[PBEsol] Cd4SnSiO8 in P2/m: modulus of rigidity (Hill average) = 49.71 GPa, Young's modulus E in the Hill approximation = 135.0 GPa, highest zone-center phonon frequency of the computed cell = 760.7 cm^-1, Poisson's ratio (Voigt–Reuss–Hill average) = 0.358, speed of sound (longitudinal, polycrystalline) = 5.545 km/s, v_t (polycrystal) = 2.607 km/s
[MACE-MPA-0 (machine-learned potential)] Zr2P2O in C2/m: modulus of rigidity (Hill average) = 40.71 GPa, Young's modulus E in the Hill approximation = 104.1 GPa, Poisson's ratio (Voigt–Reuss–Hill average) = 0.278, speed of sound (longitudinal, polycrystalline) = 5.409 km/s, v_t (polycrystal) = 2.998 km/s, Debye temperature (elastic) = 372.0 K
[PET-OMAD-S (machine-learned potential)] BeMgO2 in Cm: modulus of rigidity (Hill average) = 44.72 GPa, Young's modulus E in the Hill approximation = 121.0 GPa, highest zone-center phonon frequency of the computed cell = 835.3 cm^-1, energy relative to the composition-weighted average of BeO and MgO in their P63mc forms = 145.3 meV/atom, Poisson's ratio (Voigt–Reuss–Hill average) = 0.353, speed of sound (longitudinal, polycrystalline) = 8.188 km/s
[optPBE-vdW] Al2GaB2N5 in Imm2: modulus of rigidity (Hill average) = 156.9 GPa, Young's modulus E in the Hill approximation = 384.6 GPa, Poisson's ratio (Voigt–Reuss–Hill average) = 0.225, hardness (Vickers, empirical estimate) = 23.70 GPa, speed of sound (longitudinal, polycrystalline) = 10.46 km/s
[PET-OMAD-S (machine-learned potential)] AuInSb2 in Cmmm: modulus of rigidity (Hill average) = 9.69 GPa, Young's modulus E in the Hill approximation = 27.32 GPa, Poisson's ratio (Voigt–Reuss–Hill average) = 0.410, speed of sound (longitudinal, polycrystalline) = 2.662 km/s, v_t (polycrystal) = 1.039 km/s, Debye temperature (elastic) = 118.8 K
[PBEsol] In3CuAs2Se2 in P-4m2: modulus of rigidity (Hill average) = 23.63 GPa, Young's modulus E in the Hill approximation = 62.50 GPa, second-order elastic constant C11 = 98.69 GPa, second-order elastic constant C12 = 30.91 GPa, second-order elastic constant C13 = 48.29 GPa, second-order elastic constant C33 = 75.49 GPa
[PET-MAD-S 1.6 (machine-learned potential)] Sr5S4Te in I4/m: modulus of rigidity (Hill average) = 31.13 GPa, Young's modulus E in the Hill approximation = 76.83 GPa, second-order elastic constant C11 = 101.9 GPa, second-order elastic constant C12 = 26.72 GPa, second-order elastic constant C13 = 17.41 GPa, second-order elastic constant C33 = 106.3 GPa
[PET-OMat-S+D3(BJ) (machine-learned potential)] K2Ca2IBr5 in Amm2: modulus of rigidity (Hill average) = 7.40 GPa, Young's modulus E in the Hill approximation = 19.77 GPa, highest zone-center phonon frequency of the computed cell = 215.6 cm^-1, energy relative to the composition-weighted average of KCaBr3 and KCaI3 in their Cmcm forms = 7.828 meV/atom, Poisson's ratio (Voigt–Reuss–Hill average) = 0.335, speed of sound (longitudinal, polycrystalline) = 2.938 km/s
[optPBE-vdW] Mg2Sr2SiGe in Pmc21: modulus of rigidity (Hill average) = 32.14 GPa, Young's modulus E in the Hill approximation = 77.01 GPa, highest zone-center phonon frequency of the computed cell = 258.9 cm^-1, Poisson's ratio (Voigt–Reuss–Hill average) = 0.198, speed of sound (longitudinal, polycrystalline) = 4.950 km/s, v_t (polycrystal) = 3.037 km/s
[PBEsol] InTl2RbBr4 in P2/m: modulus of rigidity (Hill average) = 6.98 GPa, Young's modulus E in the Hill approximation = 18.68 GPa, Poisson's ratio (Voigt–Reuss–Hill average) = 0.337, speed of sound (longitudinal, polycrystalline) = 2.309 km/s, v_t (polycrystal) = 1.144 km/s
[PET-OMat-S (machine-learned potential)] Zn3PdRh2 in P4/mmm: modulus of rigidity (Hill average) = 66.80 GPa, Young's modulus E in the Hill approximation = 175.4 GPa, second-order elastic constant C11 = 214.2 GPa, second-order elastic constant C12 = 127.6 GPa, second-order elastic constant C13 = 127.2 GPa, second-order elastic constant C33 = 216.3 GPa
[PET-OMat-S (machine-learned potential)] In7P5As2 in R3m: modulus of rigidity (Hill average) = 29.34 GPa, Young's modulus E in the Hill approximation = 74.69 GPa, second-order elastic constant C11 = 100.2 GPa, second-order elastic constant C12 = 35.37 GPa, second-order elastic constant C13 = 28.67 GPa, second-order elastic constant C33 = 107.7 GPa
[PBEsol] Ga3In2AsP4 in R3m: modulus of rigidity (Hill average) = 39.95 GPa, Young's modulus E in the Hill approximation = 101.2 GPa, second-order elastic constant C11 = 129.3 GPa, second-order elastic constant C12 = 43.46 GPa, second-order elastic constant C13 = 38.55 GPa
[PET-OMat-S (machine-learned potential)] CdCu3O4 in R3m: modulus of rigidity (Hill average) = 15.97 GPa, Young's modulus E in the Hill approximation = 45.82 GPa, second-order elastic constant C11 = 150.6 GPa, second-order elastic constant C12 = 104.5 GPa, second-order elastic constant C13 = 89.57 GPa, second-order elastic constant C33 = 185.7 GPa
[PET-OMat-S (machine-learned potential)] Rh3Zr2Y in P4/mmm: modulus of rigidity (Hill average) = 35.79 GPa, Young's modulus E in the Hill approximation = 98.14 GPa, second-order elastic constant C11 = 164.2 GPa, second-order elastic constant C12 = 111.5 GPa, second-order elastic constant C13 = 103.1 GPa, second-order elastic constant C33 = 178.3 GPa
[rVV10] SiGeS2Se2 in P21: modulus of rigidity (Hill average) = 7.98 GPa, Young's modulus E in the Hill approximation = 20.80 GPa, highest zone-center phonon frequency of the computed cell = 504.4 cm^-1, energy relative to the composition-weighted average of SiSSe and GeSSe in their P21/c forms = -0.144 meV/atom, Poisson's ratio (Voigt–Reuss–Hill average) = 0.303
[PET-MAD-S 1.6 (machine-learned potential)] TiNb2Al9 in Fmmm: modulus of rigidity (Hill average) = 94.58 GPa, Young's modulus E in the Hill approximation = 222.5 GPa, highest zone-center phonon frequency of the computed cell = 365.5 cm^-1, energy relative to the composition-weighted average of TiAl3 and NbAl3 in their I4/mmm forms = 1.633 meV/atom, Poisson's ratio (Voigt–Reuss–Hill average) = 0.176, speed of sound (longitudinal, polycrystalline) = 7.567 km/s
[MACE-MPA-0 (machine-learned potential)] Ag2Cu3Pt in P-3m1: modulus of rigidity (Hill average) = 44.28 GPa, Young's modulus E in the Hill approximation = 119.0 GPa, second-order elastic constant C11 = 208.9 GPa, second-order elastic constant C12 = 100.1 GPa, second-order elastic constant C13 = 81.54 GPa, second-order elastic constant C33 = 200.4 GPa
[PBEsol] In2PSb in R3m: modulus of rigidity (Hill average) = 23.31 GPa, Young's modulus E in the Hill approximation = 60.77 GPa, second-order elastic constant C11 = 85.49 GPa, second-order elastic constant C12 = 36.92 GPa, second-order elastic constant C13 = 30.23 GPa, second-order elastic constant C33 = 97.69 GPa
[MACE-MPA-0 (machine-learned potential)] NaCdPSe4 in I-4 (remark: doubtful: it relaxed to a cell whose proportions differ from the given one's by over 8%): modulus of rigidity (Hill average) = 3.48 GPa, Young's modulus E in the Hill approximation = 9.81 GPa, second-order elastic constant C11 = 26.62 GPa, second-order elastic constant C12 = 11.87 GPa, second-order elastic constant C13 = 15.69 GPa, second-order elastic constant C33 = 22.15 GPa
[vdW-DF2] CdIn2F4 in I4/mmm: modulus of rigidity (Hill average) = 12.72 GPa, Young's modulus E in the Hill approximation = 31.55 GPa, second-order elastic constant C11 = 54.42 GPa, second-order elastic constant C12 = 33.56 GPa, second-order elastic constant C13 = 9.91 GPa
[PET-OMAD-S (machine-learned potential)] AlCdCuS3 in Cm: modulus of rigidity (Hill average) = 25.33 GPa, Young's modulus E in the Hill approximation = 68.31 GPa, Poisson's ratio (Voigt–Reuss–Hill average) = 0.349, speed of sound (longitudinal, polycrystalline) = 5.135 km/s, v_t (polycrystal) = 2.476 km/s, Debye temperature (elastic) = 305.1 K
[MACE-MPA-0 (machine-learned potential)] CuHf2Ge in P4/mmm: modulus of rigidity (Hill average) = 45.44 GPa, Young's modulus E in the Hill approximation = 121.3 GPa, second-order elastic constant C11 = 157.4 GPa, second-order elastic constant C12 = 94.21 GPa, second-order elastic constant C13 = 106.3 GPa, second-order elastic constant C33 = 176.5 GPa
[PET-OMat-S (machine-learned potential)] Ni2InCa2 in Immm: modulus of rigidity (Hill average) = 27.11 GPa, Young's modulus E in the Hill approximation = 70.44 GPa, Poisson's ratio (Voigt–Reuss–Hill average) = 0.299, speed of sound (longitudinal, polycrystalline) = 4.391 km/s, v_t (polycrystal) = 2.350 km/s, Debye temperature (elastic) = 282.6 K
[PET-OMat-S (machine-learned potential)] InPdCuY in F-43m: modulus of rigidity (Hill average) = 13.13 GPa, Young's modulus E in the Hill approximation = 37.59 GPa, second-order elastic constant C11 = 110.5 GPa, second-order elastic constant C12 = 81.31 GPa, second-order elastic constant C44 = 12.24 GPa, Poisson's ratio (Voigt–Reuss–Hill average) = 0.431
[PET-MAD-S 1.6+D3(BJ) (machine-learned potential)] InSbCl6 in P312: modulus of rigidity (Hill average) = 5.09 GPa, Young's modulus E in the Hill approximation = 13.40 GPa, second-order elastic constant C11 = 30.96 GPa, second-order elastic constant C12 = 15.72 GPa, second-order elastic constant C13 = 1.78 GPa, second-order elastic constant C33 = 17.93 GPa
[PET-OMat-S (machine-learned potential)] Al4PtCuTa4 in Amm2: modulus of rigidity (Hill average) = 69.06 GPa, Young's modulus E in the Hill approximation = 181.6 GPa, Poisson's ratio (Voigt–Reuss–Hill average) = 0.315, speed of sound (longitudinal, polycrystalline) = 4.752 km/s, v_t (polycrystal) = 2.471 km/s, Debye temperature (elastic) = 326.7 K
[PET-OMat-S (machine-learned potential)] Ga3Ni4Mn in R-3m: modulus of rigidity (Hill average) = 36.50 GPa, Young's modulus E in the Hill approximation = 101.3 GPa, second-order elastic constant C11 = 242.2 GPa, second-order elastic constant C12 = 114.8 GPa, second-order elastic constant C13 = 92.75 GPa, second-order elastic constant C33 = 261.5 GPa
[PBEsol] In2RbCsCl6 in Cm: modulus of rigidity (Hill average) = 3.82 GPa, Young's modulus E in the Hill approximation = 9.77 GPa, Poisson's ratio (Voigt–Reuss–Hill average) = 0.279, speed of sound (longitudinal, polycrystalline) = 2.032 km/s, v_t (polycrystal) = 1.125 km/s
[HSE06] BiScBa2O6 in R-3 (remark: doubtful: the cell is unstable against strain in DFT): modulus of rigidity (Hill average) = 88.70 GPa, Young's modulus E in the Hill approximation = 219.6 GPa, second-order elastic constant C11 = 257.6 GPa, second-order elastic constant C12 = 80.59 GPa, second-order elastic constant C13 = 80.88 GPa, second-order elastic constant C33 = 257.0 GPa
[PET-MAD-S 1.6 (machine-learned potential)] PtRb2F4Cl2 in I4/mmm: modulus of rigidity (Hill average) = 10.35 GPa, Young's modulus E in the Hill approximation = 26.34 GPa, second-order elastic constant C11 = 43.75 GPa, second-order elastic constant C12 = 12.00 GPa, second-order elastic constant C13 = 10.22 GPa, second-order elastic constant C33 = 26.36 GPa
[PET-MAD-S 1.6 (machine-learned potential)] Ca2CuN2 in I4/mmm: modulus of rigidity (Hill average) = 42.75 GPa, Young's modulus E in the Hill approximation = 110.7 GPa, second-order elastic constant C11 = 129.2 GPa, second-order elastic constant C12 = 75.96 GPa, second-order elastic constant C13 = 46.56 GPa, second-order elastic constant C33 = 223.2 GPa